Task: estimate the DFT-r2SCAN result for double perovskite Ba2ScTaO6 (Fm-3m).
Answer: 5p-projected electron count per Ba site in the occupied bands 5.9, centre of gravity of the occupied Ba 5p states with respect to the top of the valence band -10.38 eV, 3d-projected electron count per Sc site in the occupied bands 1.2, centre of gravity of the occupied Sc 3d states with respect to the top of the valence band -2.46 eV, 5d-projected electron count per Ta site in the occupied bands 2.4 and centre of gravity of the occupied Ta 5d states with respect to the top of the valence band -3.26 eV